compound; case; method; remark; result
bilayer of GaSe-type Ga2SSe (S-Ga-Ga-Se from the bottom) on GaSe in AbbA AccA stacking; sites lettered from the bottom, anions in capitals, strained to a common lattice; DFT-LDA; not checked against measurements; "energy relative to AbbA BaaB stacking 55.34 meV per unit cell; interlayer distance between facing atomic planes 3.772 Å; potential step ΔV (upper minus lower vacuum) 238.5 mV"
bilayer of GaSe-type Ga2SeTe (Se-Ga-Ga-Te from the bottom) in AbbA CbbC stacking; sites lettered from the bottom, anions in capitals; r2SCAN+rVV10; not checked against measurements; "energy relative to AbbA BaaB stacking 1.21 meV per unit cell; potential step ΔV (upper minus lower vacuum) 669.3 mV; interlayer electron transfer (bottom to top) 1.54 ×10¹² cm⁻²"
bilayer of GaSe-type GaInS2 (S-In-Ga-S from the bottom) on GaSe-type GaInS2 (S-Ga-In-S from the bottom) with its upper layer shifted 7/12 of the cell's long diagonal from AbbA AccA stacking; sites lettered from the bottom, anions in capitals, AbbA BaaB is at 1/3; r2SCAN+rVV10; not checked against measurements; "energy relative to AbbA BaaB stacking 12.85 meV per unit cell; interlayer distance between facing atomic planes 3.153 Å"
bilayer of GaSe-type Ga2SSe (Se-Ga-Ga-S from the bottom) on GaSe-type Ga2SSe (S-Ga-Ga-Se from the bottom) midway between AbbA BaaB and AbbA CbbC stacking; sites lettered from the bottom, anions in capitals; r2SCAN+rVV10; not checked against measurements; "energy relative to AbbA BaaB stacking 14.31 meV per unit cell; interlayer distance between facing atomic planes 3.438 Å"
bilayer of GaSe-type GaInTe2 (Te-Ga-In-Te from the bottom) on GaSe-type GaInTe2 (Te-In-Ga-Te from the bottom) midway between AbbA BaaB and AbbA CbbC stacking; sites lettered from the bottom, anions in capitals; r2SCAN+rVV10; not checked against measurements; "energy relative to AbbA BaaB stacking 19.44 meV per unit cell; interlayer distance between facing atomic planes 3.635 Å"